First-principles data

## adsorbate-free Ru(0001), C atom (bonded to 3 H and C; C-C 1.52 Å; one of 2 alike) of intact adsorbed AlEt3, coverage 0.99 × 10¹⁴ cm⁻²
r2SCAN ΔSCF on r2SCAN+rVV10 geometries results
remark: not checked against measurements; partly dissociated, with a bond stretched by over 18%
core-level C 1s binding-energy shift (relative to C bonded to 3 H and C in gaseous AlEt3, after adding the adsorbate-free surface's work function): -0.95 eV
initial-state part of the C 1s shift (relative to C bonded to 3 H and C in gaseous AlEt3, after adding the adsorbate-free surface's work function): 1.66 eV
final-state (screening) part of the C 1s shift (relative to C bonded to 3 H and C in gaseous AlEt3, after adding the adsorbate-free surface's work function): -2.61 eV

## (101) face of alpha-cristobalite SiO$_2$ with 2.4 O-bound trimethylsilyl groups and 2.4 OH groups per square nanometre, C atom (in CH2O2; bonded to H and 2 O, and to C of the surface) of reacted HCOOH (turned into C2H5O2 (with CH3 from the slab, on Si)), coverage 0.61 × 10¹⁴ cm⁻²
r2SCAN ΔSCF on r2SCAN+rVV10 geometries results
remark: not checked against measurements; one of several forms of this termination; other products may be lower
C 1s core-level shift relative to C bonded to H and 2 O in gas-phase HCOOH: -2.81 eV
initial-state part of the C 1s shift (relative to C bonded to H and 2 O in gaseous HCOOH): -1.01 eV
final-state (screening) part of the C 1s shift (relative to C bonded to H and 2 O in gaseous HCOOH): -1.80 eV

## adsorbate-free Mo(110), C atom (bonded to O and 2 C, and to 2 Mo of the surface) of intact adsorbed acetylacetone (enol), coverage 0.89 × 10¹⁴ cm⁻²
PBEsol ΔSCF on r2SCAN+rVV10 geometries results
remark: not checked against measurements
core-level C 1s binding-energy shift (relative to C bonded to O and 2 C in gaseous Hacac, 1.31, 1.38 and 1.49 Å from its heavy neighbours, after adding the adsorbate-free surface's work function): -1.85 eV

## OH-terminated m-HfO$_2$(-111) (terminal OH: 2.3 nm⁻², bridging OH: 2.3 nm⁻²), C atom (in C6H16HfN2; bonded to 3 H and C; C-C 1.53 Å) of the adsorbed product of the step O-H* + O-Hf(NEtMe)3* → (O)2Hf(NEtMe)2* + HNEtMe (earlier: Hf(NEtMe)4 binds at O-H and loses NEtMe as HNEtMe), coverage 0.76 × 10¹⁴ cm⁻²
r2SCAN ΔSCF on r2SCAN+rVV10 geometries results
remark: not checked against measurements; the product may have lower forms
C 1s binding energy shift relative to C bonded to 3 H and one C in gas-phase Hf(NEtMe)4: -0.59 eV
initial-state part of the C 1s shift (relative to C bonded to 3 H and C in gaseous Hf(NEtMe)4): 0.32 eV
final-state (screening) part of the C 1s shift (relative to C bonded to 3 H and C in gaseous Hf(NEtMe)4): -0.91 eV

## clean α-Al$_2$O$_3$(0001) slab, C atom (bonded to 3 H and N; one of 3 alike) of intact adsorbed NMe3, coverage 0.73 × 10¹⁴ cm⁻²
PBEsol ΔSCF on r2SCAN+rVV10 geometries results
remark: not checked against measurements
core-level C 1s binding-energy shift (relative to C bonded to 3 H and N in gaseous NMe3): 0.10 eV

## adsorbate-free Cu(111), C atom (in C2H6N; bonded to 3 H and N; one of 2 alike) of the adsorbed product of the step Ti(NMe2)4 → Ti(NMe2)3* + NMe2*, coverage 1.14 × 10¹⁴ cm⁻²
r2SCAN ΔSCF on r2SCAN+rVV10 geometries results
remark: not checked against measurements; the product may have lower forms
C 1s BE shift vs. C bonded to 3 H and N in Ti(NMe2)4(g) (adsorbate-free surface WF added): -0.88 eV
initial-state part of the C 1s shift (relative to C bonded to 3 H and N in gaseous Ti(NMe2)4, after adding the adsorbate-free surface's work function): 1.35 eV
final-state (screening) part of the C 1s shift (relative to C bonded to 3 H and N in gaseous Ti(NMe2)4, after adding the adsorbate-free surface's work function): -2.23 eV

## bare Ge(100), with buckled dimers (p(2×2)), C atom (bonded to 2 O and C) of intact adsorbed acetic acid, coverage 0.78 per nm²
HSE06 ΔSCF on r2SCAN+rVV10 geometries results
remark: not checked against measurements; less sure, as electrons probably drifted into a level that the hole pulls down
C 1s core-level shift with respect to C bound to 2 O and another C in gaseous AcOH: -1.75 eV